Relaxed structures from a DFT study of these cases:
- a 2-atom Co cluster on α-cristobalite SiO2(101) with 4.9 NH2 per nm²
- a single Co adatom on α-cristobalite SiO2(101) with 4.9 NH2 per nm²
- a 3-atom Co cluster on α-cristobalite SiO2(101) with 4.9 NH2 per nm²
- a 4-atom Co cluster on α-cristobalite SiO2(101) with 4.9 NH2 per nm²
- a 5-atom Co cluster on α-cristobalite SiO2(101) with 4.9 NH2 per nm²
- a 6-atom Co cluster on α-cristobalite SiO2(101) with 4.9 NH2 per nm²

They can include metastable forms and reference structures, such as a clean host or a free molecule. Learned potentials proposed many of the starting structures, and made any amorphous part.

A slab (CoH24N8O56Si32, net moment 1 μB), relaxed in r2SCAN+rVV10 with the first 40 atoms held:
121
Lattice="12.8567 0 0 -2.0524 12.6918 0 0 0 27.6" pbc="T T F"
H 7.08 2.814 2
H 3.353 5.987 2
H -0.375 9.16 2
H 8.755 12.333 2
H 1.73 0.184 2.474
H 10.859 3.357 2.474
H 7.132 6.53 2.474
H 3.405 9.703 2.474
O 5.86 1.102 3.332
O 2.133 4.275 3.332
O 11.262 7.448 3.332
O 7.535 10.621 3.332
Si 6.589 2.542 3.355
Si 2.862 5.715 3.355
Si -0.866 8.888 3.355
Si 8.264 12.061 3.355
Si 2.254 0.294 3.843
O 9.267 0.518 3.774
Si 11.383 3.467 3.843
O 5.539 3.691 3.774
Si 7.656 6.64 3.843
O 1.812 6.864 3.774
Si 3.929 9.813 3.843
O 10.941 10.037 3.774
O 0 2.816 3.898
O 9.129 5.989 3.898
O 5.402 9.162 3.898
O 1.675 12.335 3.898
Si 5.232 0.017 4.345
O 2.383 1.84 4.29
Si 1.505 3.19 4.345
O 11.512 5.013 4.29
Si 10.634 6.363 4.345
O 7.785 8.186 4.29
Si 6.907 9.536 4.345
O 4.058 11.359 4.29
O 7.806 2.578 4.414
O 4.078 5.75 4.414
O 0.351 8.923 4.414
O 9.48 12.096 4.414
Si 5.374 4.889 4.847
Si 1.648 8.066 4.85
Si 10.78 11.241 4.846
Si 9.104 1.719 4.853
O 10.408 2.675 4.865
O 6.678 5.847 4.868
O 2.956 9.016 4.868
O -0.773 12.193 4.866
O 5.285 0.657 5.822
O 1.562 3.837 5.82
O 10.657 6.996 5.834
O 6.926 10.142 5.841
O 5.154 4.285 6.328
O 1.425 7.507 6.35
O 10.589 10.668 6.343
O 8.916 1.15 6.353
Si 4.71 0.422 7.306
O 0.185 2.182 7.307
Si 0.974 3.592 7.296
Si 10.101 6.747 7.325
Si 6.383 9.978 7.349
O 1.93 11.669 7.343
O 9.301 5.347 7.351
O 5.592 8.569 7.479
O 3.65 1.592 7.645
O -0.046 4.788 7.654
O 9.099 7.943 7.749
O 5.381 11.185 7.697
Si 9.512 1.321 7.849
Si 5.761 4.439 7.817
Si 2.041 7.653 7.836
Si -1.649 10.864 7.824
O 10.984 0.664 7.947
O 7.241 3.805 7.886
O 3.521 7.01 7.876
O -0.181 10.203 7.917
O 5.879 6.002 8.23
O 9.647 2.881 8.273
O 2.165 9.194 8.319
O -1.53 12.417 8.253
O 5.906 0.498 8.388
Si 12.499 1.082 8.361
O 2.17 3.602 8.384
Si 8.738 4.218 8.368
O 11.314 6.774 8.393
Si 5.025 7.36 8.384
O 7.651 10.062 8.363
Si 1.33 10.585 8.382
Si 3.469 2.722 8.8
Si -0.235 5.91 8.81
Si 8.914 9.151 8.803
Si 5.149 12.326 8.843
O 8.526 0.571 8.885
O 4.789 3.668 8.856
O 1.083 6.854 8.874
O 10.226 10.1 8.858
N -0.16 1.73 9.928
N 8.845 4.824 9.966
N 1.494 11.234 9.951
H -0.376 2.714 10.062
N 4.971 7.796 10.087
H 1.309 12.225 10.079
H 8.228 5.613 10.176
N 3.217 2.002 10.319
N -0.5 5.192 10.331
H 4.435 8.646 10.274
Co 6.855 8.092 10.376
N 8.729 8.52 10.433
N 4.83 11.73 10.392
H 2.254 1.925 10.622
H 11.394 5.135 10.639
H 9.325 7.706 10.602
H 3.873 11.451 10.575
H 12.347 1.193 10.71
H 8.727 4.133 10.697
H 4.594 7.058 10.683
H 1.126 10.71 10.731
H 5.497 11.138 10.868
H 3.849 2.19 11.08
H 0.129 5.379 11.095
H 8.94 9.198 11.169

A slab (CoH24N8O56Si32, net moment 1 μB), relaxed in r2SCAN+rVV10 with the first 40 atoms held:
121
Lattice="12.8567 0 0 -2.0524 12.6918 0 0 0 27.6" pbc="T T F"
H 7.08 2.814 2
H 3.353 5.987 2
H -0.375 9.16 2
H 8.755 12.333 2
H 1.73 0.184 2.474
H 10.859 3.357 2.474
H 7.132 6.53 2.474
H 3.405 9.703 2.474
O 5.86 1.102 3.332
O 2.133 4.275 3.332
O 11.262 7.448 3.332
O 7.535 10.621 3.332
Si 6.589 2.542 3.355
Si 2.862 5.715 3.355
Si -0.866 8.888 3.355
Si 8.264 12.061 3.355
Si 2.254 0.294 3.843
O 9.267 0.518 3.774
Si 11.383 3.467 3.843
O 5.539 3.691 3.774
Si 7.656 6.64 3.843
O 1.812 6.864 3.774
Si 3.929 9.813 3.843
O 10.941 10.037 3.774
O 0 2.816 3.898
O 9.129 5.989 3.898
O 5.402 9.162 3.898
O 1.675 12.335 3.898
Si 5.232 0.017 4.345
O 2.383 1.84 4.29
Si 1.505 3.19 4.345
O 11.512 5.013 4.29
Si 10.634 6.363 4.345
O 7.785 8.186 4.29
Si 6.907 9.536 4.345
O 4.058 11.359 4.29
O 7.806 2.578 4.414
O 4.078 5.75 4.414
O 0.351 8.923 4.414
O 9.48 12.096 4.414
Si 9.103 1.72 4.85
Si 1.648 8.063 4.845
O 10.408 2.673 4.865
Si 5.377 4.893 4.851
O 6.681 5.848 4.866
O 2.952 9.018 4.867
Si 10.779 11.238 4.853
O -0.772 12.192 4.866
O 5.242 0.639 5.832
O 1.545 3.846 5.816
O 10.674 7.005 5.821
O 6.941 10.173 5.828
O 8.893 1.155 6.347
O 1.434 7.459 6.328
O 5.185 4.331 6.355
O 10.599 10.666 6.355
Si 4.696 0.437 7.336
O 0.174 2.195 7.305
Si 0.94 3.615 7.289
O 9.302 5.367 7.338
Si 10.083 6.782 7.3
O 5.559 8.53 7.327
Si 6.353 9.94 7.308
O 1.915 11.684 7.419
O -0.083 4.81 7.647
O 9.065 7.985 7.644
O 3.663 1.642 7.658
O 5.35 11.141 7.692
Si 9.497 1.333 7.838
Si 2.035 7.633 7.817
O 10.972 0.695 7.919
Si 5.767 4.507 7.855
O 3.506 6.979 7.919
Si -1.706 10.862 7.865
O 7.235 3.857 7.978
O -0.227 10.222 8.02
O 2.177 9.199 8.195
O 9.609 2.888 8.272
O 5.888 6.062 8.294
O -1.59 12.414 8.282
O 5.947 0.53 8.353
Si 12.478 1.103 8.369
O 2.15 3.655 8.365
Si 8.757 4.26 8.386
O 11.288 6.817 8.376
Si 5.007 7.418 8.364
O 7.548 9.955 8.395
Si 1.306 10.55 8.392
Si 3.452 2.792 8.781
Si -0.271 5.941 8.8
Si 8.864 9.102 8.806
Si 5.151 12.308 8.803
O 8.533 0.541 8.868
O 4.762 3.739 8.872
O 1.048 6.888 8.863
O 10.163 10.071 8.876
N -0.183 1.765 9.92
N 5.156 8.073 9.936
N 8.975 4.898 9.954
H 12.383 2.718 10.106
H 8.766 5.881 10.1
H 4.814 9.02 10.07
N 1.427 10.991 10.086
Co 3.318 0.216 10.3
N -0.522 5.22 10.322
N 8.62 8.364 10.322
N 4.775 11.617 10.323
N 3.143 2.153 10.379
H 2.329 10.72 10.488
H 11.361 5.111 10.587
H 7.653 8.273 10.61
H 12.585 1.178 10.735
H 2.177 2.321 10.672
H 8.652 4.352 10.739
H 4.867 7.495 10.713
H 0.703 10.548 10.655
H 5.555 11.345 10.906
H 4.109 12.154 10.875
H 3.772 2.499 11.103
H 0.044 5.511 11.102
H 9.214 8.618 11.095

A slab (CoH24N8O56Si32, net moment 1 μB), relaxed in PBEsol with the first 40 atoms held:
121
Lattice="12.8567 0 0 -2.0524 12.6918 0 0 0 27.6" pbc="T T F"
H 7.08 2.814 2
H 3.353 5.987 2
H -0.375 9.16 2
H 8.755 12.333 2
H 1.73 0.184 2.474
H 10.859 3.357 2.474
H 7.132 6.53 2.474
H 3.405 9.703 2.474
O 5.86 1.102 3.332
O 2.133 4.275 3.332
O 11.262 7.448 3.332
O 7.535 10.621 3.332
Si 6.589 2.542 3.355
Si 2.862 5.715 3.355
Si -0.866 8.888 3.355
Si 8.264 12.061 3.355
Si 2.254 0.294 3.843
O 9.267 0.518 3.774
Si 11.383 3.467 3.843
O 5.539 3.691 3.774
Si 7.656 6.64 3.843
O 1.812 6.864 3.774
Si 3.929 9.813 3.843
O 10.941 10.037 3.774
O 0 2.816 3.898
O 9.129 5.989 3.898
O 5.402 9.162 3.898
O 1.675 12.335 3.898
Si 5.232 0.017 4.345
O 2.383 1.84 4.29
Si 1.505 3.19 4.345
O 11.512 5.013 4.29
Si 10.634 6.363 4.345
O 7.785 8.186 4.29
Si 6.907 9.536 4.345
O 4.058 11.359 4.29
O 7.806 2.578 4.414
O 4.078 5.75 4.414
O 0.351 8.923 4.414
O 9.48 12.096 4.414
Si 9.107 1.72 4.867
O 10.414 2.677 4.88
Si 5.376 4.889 4.861
O 6.684 5.847 4.884
Si 1.652 8.065 4.866
O 2.962 9.019 4.882
Si 10.783 11.24 4.861
O -0.766 12.195 4.881
O 5.283 0.649 5.833
O 1.56 3.828 5.83
O 10.649 6.991 5.844
O 6.919 10.138 5.85
O 8.92 1.17 6.384
O 5.147 4.3 6.355
O 1.442 7.522 6.384
O 10.591 10.684 6.373
Si 4.685 0.423 7.316
O 0.154 2.184 7.334
Si 0.954 3.593 7.307
Si 10.079 6.751 7.338
O 9.268 5.35 7.376
Si 6.354 9.992 7.36
O 1.898 11.668 7.368
O 5.548 8.587 7.499
O 3.62 1.607 7.621
O -0.068 4.806 7.636
O 9.066 7.952 7.746
O 5.356 11.218 7.683
Si 9.483 1.344 7.902
Si 5.729 4.449 7.863
Si 2.035 7.667 7.892
Si -1.682 10.879 7.88
O 10.954 0.681 8.044
O 7.21 3.801 7.951
O 3.517 7.025 7.978
O -0.212 10.215 8.014
O 9.622 2.904 8.35
O 5.864 6.007 8.307
O -1.561 12.431 8.333
O 5.869 0.52 8.417
Si 12.478 1.111 8.432
O 2.141 3.615 8.412
Si 8.705 4.242 8.425
O 11.288 6.787 8.42
O 2.139 9.209 8.399
O 7.615 10.091 8.391
Si 5.038 7.393 8.475
Si 1.309 10.611 8.453
Si 3.435 2.707 8.811
Si -0.26 5.904 8.821
Si 8.861 9.143 8.825
O 8.483 0.591 8.933
O 4.752 3.665 8.902
O 1.057 6.856 8.919
O 10.178 10.102 8.901
Si 5.111 12.329 8.865
N -0.136 1.791 9.988
N 8.816 4.888 10.018
N 1.517 11.296 10.009
H -0.335 2.797 10.093
H 1.341 12.309 10.105
H 8.185 5.693 10.186
N 4.959 7.847 10.182
N 3.15 1.92 10.304
N -0.557 5.129 10.323
Co 6.824 8.102 10.349
H 4.433 8.719 10.352
N 4.76 11.705 10.401
H 2.151 1.861 10.541
N 8.677 8.495 10.457
H 3.776 11.445 10.544
H 11.306 5.095 10.575
H 9.288 7.677 10.617
H 12.336 1.28 10.783
H 8.653 4.204 10.761
H 4.563 7.115 10.79
H 1.115 10.799 10.802
H 5.415 11.079 10.872
H 3.721 2.17 11.109
H 0.022 5.371 11.124
H 8.882 9.18 11.202

A slab (CoH24N8O56Si32, net moment 1 μB), relaxed in rev-vdW-DF2 with the first 40 atoms held:
121
Lattice="12.8567 0 0 -2.0524 12.6918 0 0 0 27.6" pbc="T T F"
H 7.08 2.814 2
H 3.353 5.987 2
H -0.375 9.16 2
H 8.755 12.333 2
H 1.73 0.184 2.474
H 10.859 3.357 2.474
H 7.132 6.53 2.474
H 3.405 9.703 2.474
O 5.86 1.102 3.332
O 2.133 4.275 3.332
O 11.262 7.448 3.332
O 7.535 10.621 3.332
Si 6.589 2.542 3.355
Si 2.862 5.715 3.355
Si -0.866 8.888 3.355
Si 8.264 12.061 3.355
Si 2.254 0.294 3.843
O 9.267 0.518 3.774
Si 11.383 3.467 3.843
O 5.539 3.691 3.774
Si 7.656 6.64 3.843
O 1.812 6.864 3.774
Si 3.929 9.813 3.843
O 10.941 10.037 3.774
O 0 2.816 3.898
O 9.129 5.989 3.898
O 5.402 9.162 3.898
O 1.675 12.335 3.898
Si 5.232 0.017 4.345
O 2.383 1.84 4.29
Si 1.505 3.19 4.345
O 11.512 5.013 4.29
Si 10.634 6.363 4.345
O 7.785 8.186 4.29
Si 6.907 9.536 4.345
O 4.058 11.359 4.29
O 7.806 2.578 4.414
O 4.078 5.75 4.414
O 0.351 8.923 4.414
O 9.48 12.096 4.414
Si 9.105 1.716 4.871
O 10.416 2.676 4.891
Si 5.374 4.886 4.865
O 6.686 5.847 4.894
Si 1.649 8.062 4.869
O 2.963 9.018 4.893
Si 10.781 11.237 4.865
O -0.765 12.195 4.892
O 5.284 0.66 5.834
O 1.56 3.839 5.832
O 10.654 7.002 5.845
O 6.926 10.149 5.851
O 8.907 1.139 6.378
O 5.142 4.273 6.352
O 1.424 7.495 6.377
O 10.58 10.656 6.369
Si 4.696 0.423 7.323
O 0.182 2.166 7.332
Si 0.962 3.592 7.314
Si 10.088 6.749 7.342
O 9.296 5.332 7.37
Si 6.366 9.984 7.363
O 1.921 11.656 7.368
O 5.577 8.563 7.491
O 3.618 1.595 7.653
O -0.08 4.787 7.663
O 5.347 11.193 7.705
Si 5.762 4.42 7.848
O 9.058 7.936 7.764
Si 9.513 1.304 7.884
O 7.243 3.759 7.907
O 3.534 6.97 7.914
Si 2.053 7.632 7.873
Si -1.651 10.841 7.862
O 10.985 0.623 7.98
O -0.182 10.159 7.953
O 9.672 2.869 8.319
O 5.914 5.987 8.273
O -1.508 12.4 8.304
O 5.887 0.521 8.425
Si 12.502 1.066 8.404
O 2.154 3.623 8.42
Si 8.738 4.201 8.403
O 11.299 6.794 8.429
Si 5.045 7.351 8.433
O 2.191 9.18 8.369
O 7.629 10.086 8.399
Si 1.332 10.569 8.426
Si 3.449 2.716 8.833
Si -0.254 5.903 8.843
Si 8.88 9.141 8.84
O 8.52 0.564 8.935
O 4.784 3.657 8.905
O 1.083 6.838 8.922
O 10.214 10.081 8.906
Si 5.126 12.324 8.88
N -0.162 1.721 9.981
N 8.828 4.819 10.01
N 1.491 11.226 10.002
H -0.391 2.713 10.112
N 4.95 7.782 10.15
H 1.295 12.227 10.127
H 8.199 5.613 10.207
N 3.185 1.967 10.349
H 4.398 8.634 10.331
N -0.535 5.162 10.363
Co 6.826 8.078 10.41
N 4.796 11.716 10.432
N 8.696 8.504 10.48
H 2.205 1.896 10.635
H 9.311 7.692 10.648
H 3.828 11.434 10.602
H 8.693 4.12 10.744
H 11.343 5.116 10.655
H 4.557 7.029 10.736
H 12.33 1.176 10.761
H 1.106 10.696 10.782
H 5.468 11.109 10.902
H 3.803 2.18 11.128
H 0.083 5.369 11.142
H 8.909 9.195 11.217

A slab (Co2H24N8O56Si32, net moment 4 μB), relaxed in r2SCAN+rVV10 with the first 40 atoms held:
122
Lattice="12.8567 0 0 -2.0524 12.6918 0 0 0 27.6" pbc="T T F"
H 7.08 2.814 2
H 3.353 5.987 2
H -0.375 9.16 2
H 8.755 12.333 2
H 1.73 0.184 2.474
H 10.859 3.357 2.474
H 7.132 6.53 2.474
H 3.405 9.703 2.474
O 5.86 1.102 3.332
O 2.133 4.275 3.332
O 11.262 7.448 3.332
O 7.535 10.621 3.332
Si 6.589 2.542 3.355
Si 2.862 5.715 3.355
Si -0.866 8.888 3.355
Si 8.264 12.061 3.355
Si 2.254 0.294 3.843
O 9.267 0.518 3.774
Si 11.383 3.467 3.843
O 5.539 3.691 3.774
Si 7.656 6.64 3.843
O 1.812 6.864 3.774
Si 3.929 9.813 3.843
O 10.941 10.037 3.774
O 0 2.816 3.898
O 9.129 5.989 3.898
O 5.402 9.162 3.898
O 1.675 12.335 3.898
Si 5.232 0.017 4.345
O 2.383 1.84 4.29
Si 1.505 3.19 4.345
O 11.512 5.013 4.29
Si 10.634 6.363 4.345
O 7.785 8.186 4.29
Si 6.907 9.536 4.345
O 4.058 11.359 4.29
O 7.806 2.578 4.414
O 4.078 5.75 4.414
O 0.351 8.923 4.414
O 9.48 12.096 4.414
Si 1.649 8.066 4.849
Si 10.779 11.24 4.849
Si 9.101 1.718 4.851
O 10.409 2.67 4.868
Si 5.377 4.892 4.855
O 6.682 5.847 4.868
O 2.955 9.019 4.866
O -0.773 12.193 4.868
O 5.267 0.646 5.828
O 1.516 3.82 5.835
O 10.694 7.002 5.824
O 6.946 10.164 5.833
O 8.874 1.138 6.342
O 1.436 7.487 6.338
O 10.571 10.67 6.347
O 5.191 4.325 6.359
Si 4.671 0.417 7.306
O 0.165 2.143 7.334
Si 0.939 3.565 7.32
O 9.374 5.269 7.28
Si 10.094 6.715 7.286
O 5.555 8.515 7.326
Si 6.332 9.93 7.303
O 1.835 11.697 7.353
O 3.658 1.626 7.646
O 9.028 7.885 7.63
O -0.087 4.74 7.74
O 5.322 11.132 7.661
Si 9.47 1.297 7.837
Si 2.013 7.668 7.84
Si -1.7 10.824 7.848
O 10.94 0.635 7.914
Si 5.742 4.506 7.871
O 3.48 7.005 7.949
O 7.221 3.873 8.022
O -0.234 10.173 7.953
O 9.604 2.851 8.266
O 5.846 6.057 8.312
O 2.146 9.221 8.265
O -1.595 12.369 8.317
O 5.876 0.448 8.384
Si 12.445 1.042 8.372
O 2.14 3.594 8.4
Si 8.757 4.233 8.367
O 11.262 6.785 8.398
Si 4.986 7.429 8.389
O 7.539 9.934 8.394
Si 1.28 10.584 8.395
Si 8.848 9.052 8.727
Si 3.456 2.741 8.81
Si -0.285 5.928 8.831
O 1.014 6.895 8.845
O 10.137 10.023 8.83
Si 5.122 12.268 8.81
O 8.491 0.523 8.872
O 4.757 3.709 8.88
N 8.869 4.977 9.909
N 5.167 8.099 9.943
N 12.582 1.683 9.953
N 1.462 11.203 9.972
H 12.094 2.556 10.122
H 4.967 9.087 10.07
H 1.26 12.19 10.11
H 8.527 7.257 10.165
N 3.208 2.011 10.327
H 9.817 5.051 10.273
N 8.692 8.263 10.283
N 4.87 11.538 10.327
N -0.621 5.25 10.366
H 2.248 1.926 10.636
H 8.274 4.591 10.63
H 3.898 11.412 10.592
H 12.393 1.044 10.714
H 4.83 7.573 10.737
H 1.039 10.659 10.717
H 0.122 4.679 10.752
H 7.916 8.62 10.837
H 3.836 2.201 11.09
H -0.871 5.958 11.063
H 5.428 11.834 11.112
Co 10.468 8.454 11.252
Co -0.417 8.414 12.2

A slab (Co2H24N8O56Si32, net moment 4 μB), relaxed in r2SCAN+rVV10 with the first 40 atoms held:
122
Lattice="12.8567 0 0 -2.0524 12.6918 0 0 0 27.6" pbc="T T F"
H 7.08 2.814 2
H 3.353 5.987 2
H -0.375 9.16 2
H 8.755 12.333 2
H 1.73 0.184 2.474
H 10.859 3.357 2.474
H 7.132 6.53 2.474
H 3.405 9.703 2.474
O 5.86 1.102 3.332
O 2.133 4.275 3.332
O 11.262 7.448 3.332
O 7.535 10.621 3.332
Si 6.589 2.542 3.355
Si 2.862 5.715 3.355
Si -0.866 8.888 3.355
Si 8.264 12.061 3.355
Si 2.254 0.294 3.843
O 9.267 0.518 3.774
Si 11.383 3.467 3.843
O 5.539 3.691 3.774
Si 7.656 6.64 3.843
O 1.812 6.864 3.774
Si 3.929 9.813 3.843
O 10.941 10.037 3.774
O 0 2.816 3.898
O 9.129 5.989 3.898
O 5.402 9.162 3.898
O 1.675 12.335 3.898
Si 5.232 0.017 4.345
O 2.383 1.84 4.29
Si 1.505 3.19 4.345
O 11.512 5.013 4.29
Si 10.634 6.363 4.345
O 7.785 8.186 4.29
Si 6.907 9.536 4.345
O 4.058 11.359 4.29
O 7.806 2.578 4.414
O 4.078 5.75 4.414
O 0.351 8.923 4.414
O 9.48 12.096 4.414
Si 9.106 1.724 4.839
Si 5.378 4.891 4.847
Si 10.776 11.236 4.848
O 10.41 2.674 4.864
O 6.678 5.85 4.864
Si 1.649 8.065 4.853
O 2.953 9.021 4.865
O -0.775 12.191 4.865
O 5.268 0.638 5.838
O 1.55 3.804 5.836
O 10.665 7.009 5.821
O 6.894 10.181 5.828
O 8.905 1.147 6.329
O 5.2 4.285 6.333
O 10.558 10.646 6.333
O 1.465 7.488 6.351
Si 4.711 0.344 7.319
Si 0.989 3.542 7.323
O 9.347 5.307 7.306
Si 10.11 6.733 7.308
Si 6.402 9.878 7.331
O 1.928 11.598 7.322
O 0.283 2.09 7.367
O 5.652 8.448 7.352
O -0.069 4.698 7.693
O 9.064 7.883 7.726
O 11.008 0.664 7.846
Si 9.538 1.322 7.804
O 3.66 1.49 7.751
Si 5.808 4.419 7.826
O -0.18 10.112 7.823
Si -1.658 10.759 7.812
O 5.334 10.998 7.829
O 7.286 3.785 7.932
O 3.547 6.972 7.925
Si 2.064 7.605 7.85
Si 12.509 0.966 8.349
O 9.679 2.859 8.265
O 5.912 5.965 8.281
O 2.176 9.147 8.34
O 7.65 9.947 8.338
Si 1.303 10.511 8.348
O -1.511 12.314 8.256
O 5.919 0.392 8.397
O 2.211 3.606 8.387
Si 8.797 4.217 8.366
O 11.341 6.751 8.351
Si 5.066 7.337 8.37
O 8.525 0.554 8.798
Si 3.484 2.703 8.809
O 4.82 3.62 8.829
Si -0.24 5.867 8.812
Si 8.918 9.062 8.842
Si 5.197 12.267 8.815
O 1.094 6.791 8.857
O 10.26 9.968 8.853
N 8.999 4.855 9.929
N 1.377 11.174 9.921
N 12.581 1.469 10.019
N 5.274 7.922 9.959
H 0.928 12.075 10.041
H 8.84 5.842 10.103
H 12.263 2.425 10.184
H 5.031 8.878 10.169
N 3.133 2.035 10.35
N -0.484 5.174 10.348
H 0.688 1.418 10.36
N 8.675 8.378 10.382
H 7.699 8.14 10.542
N 5.16 11.754 10.475
H 11.397 5.021 10.583
H 8.733 4.301 10.729
H 5.033 7.323 10.735
H 1.101 10.571 10.684
H 4.451 11.066 10.712
H 3.878 1.503 10.782
H 2.769 2.686 11.033
Co 7.279 11.864 11.029
Co 11.351 0.129 11.056
H 0.002 5.581 11.132
H 8.971 8.986 11.14
H 5.036 12.535 11.124

A slab (Co2H24N8O56Si32, net moment 4 μB), relaxed in r2SCAN+rVV10 with the first 40 atoms held:
122
Lattice="12.8567 0 0 -2.0524 12.6918 0 0 0 27.6" pbc="T T F"
H 7.08 2.814 2
H 3.353 5.987 2
H -0.375 9.16 2
H 8.755 12.333 2
H 1.73 0.184 2.474
H 10.859 3.357 2.474
H 7.132 6.53 2.474
H 3.405 9.703 2.474
O 5.86 1.102 3.332
O 2.133 4.275 3.332
O 11.262 7.448 3.332
O 7.535 10.621 3.332
Si 6.589 2.542 3.355
Si 2.862 5.715 3.355
Si -0.866 8.888 3.355
Si 8.264 12.061 3.355
Si 2.254 0.294 3.843
O 9.267 0.518 3.774
Si 11.383 3.467 3.843
O 5.539 3.691 3.774
Si 7.656 6.64 3.843
O 1.812 6.864 3.774
Si 3.929 9.813 3.843
O 10.941 10.037 3.774
O 0 2.816 3.898
O 9.129 5.989 3.898
O 5.402 9.162 3.898
O 1.675 12.335 3.898
Si 5.232 0.017 4.345
O 2.383 1.84 4.29
Si 1.505 3.19 4.345
O 11.512 5.013 4.29
Si 10.634 6.363 4.345
O 7.785 8.186 4.29
Si 6.907 9.536 4.345
O 4.058 11.359 4.29
O 7.806 2.578 4.414
O 4.078 5.75 4.414
O 0.351 8.923 4.414
O 9.48 12.096 4.414
Si 9.101 1.719 4.849
Si 5.371 4.893 4.845
Si 1.651 8.069 4.843
O 10.407 2.673 4.866
O 6.683 5.838 4.867
O 2.954 9.021 4.863
Si 10.778 11.238 4.853
O -0.775 12.193 4.862
O 5.282 0.656 5.823
O 1.537 3.802 5.839
O 10.68 6.964 5.844
O 6.961 10.164 5.827
O 8.879 1.159 6.347
O 5.114 4.331 6.336
O 1.459 7.493 6.336
O 10.584 10.669 6.35
Si 4.695 0.397 7.298
Si 0.972 3.532 7.32
Si 10.11 6.743 7.334
O 5.639 8.475 7.329
Si 6.389 9.909 7.311
O 1.851 11.682 7.3
O 0.183 2.126 7.351
O 9.347 5.313 7.387
O 3.674 1.59 7.666
O -0.048 4.724 7.717
O 9.098 7.93 7.704
O 5.341 11.087 7.657
Si 9.467 1.282 7.847
O 7.206 3.799 7.813
Si 5.732 4.465 7.818
Si 2.076 7.683 7.817
O 10.948 0.655 7.905
O 3.536 7.012 7.916
O -0.206 10.166 7.937
Si -1.686 10.804 7.854
O 9.571 2.835 8.328
Si 8.686 4.187 8.331
O 5.883 6 8.304
O 2.189 9.231 8.257
O -1.574 12.359 8.309
O 5.89 0.396 8.383
Si 12.454 1.02 8.383
O 2.166 3.568 8.407
O 11.327 6.755 8.413
Si 5.049 7.395 8.378
O 7.585 9.947 8.392
Si 1.306 10.587 8.36
Si 3.481 2.713 8.821
Si -0.191 5.925 8.785
O 1.078 6.914 8.834
Si 5.138 12.216 8.809
O 8.499 0.483 8.863
O 4.792 3.668 8.865
Si 8.874 9.074 8.855
O 10.199 10.013 8.866
N 8.644 4.823 9.949
N 5.217 8.042 9.941
N 1.498 11.237 9.923
N 12.558 1.631 9.982
H 8.199 5.739 10.01
H 5.035 9.032 10.081
H 1.283 12.221 10.061
N 3.231 2.007 10.347
H 11.853 2.311 10.254
N 4.886 11.496 10.326
H 0.112 4.311 10.447
N -0.37 5.203 10.356
N 8.562 8.458 10.387
H 8.204 4.231 10.647
H 7.601 8.278 10.641
H 3.923 11.414 10.627
H 12.597 0.923 10.705
H 2.282 2.001 10.696
H 4.899 7.509 10.737
H 1.166 10.698 10.71
Co 10.497 5.113 10.765
H 9.22 7.914 10.935
H 3.899 2.151 11.087
H 5.51 11.693 11.092
H -0.107 5.779 11.151
Co 10.161 5.649 12.841
